Calculated properties

## In3GaTe4 (space group R-3m)
PET-MAD-S 1.6 (machine-learned potential) results
wavenumber of the lowest-lying optical phonon at the Brillouin zone centre (negative if imaginary): 45.61 cm-1

## Ni6PdW (space group P4/mmm), neutral Pd vacancy (V_Pd), 32-atom cell, from the pure elements
r2SCAN meta-GGA results
remark: doubtful: the reference from which the result counts may be unsound
E_f: 1.52 eV

## foordite (tin niobate), Ta substitutional on Nb (Ta_Nb), 1 in 8
HSE06 hybrid DFT results
a: 17.16 Å
b: 4.873 Å
unit cell dimension c: 5.586 Å
average distance from the dopant site to its 6 nearest neighbors: 2.000 Å
relative change in volume per atom: -0.028 %

## CeMg(1 1 0) (space group Pm-3m), 8.0 Å film
r2SCAN meta-GGA results
remark: doubtful: the cell isn't fully relaxed
surface energy per unit area: 0.70 J/m^2